Formula, Space group, Functional, Mixing energy relative to Hg3S2Se and Zn3S2Se in the Cm structure [meV per atom]
ZnHg2S2Se, P1, DFT (PBEsol), 9.109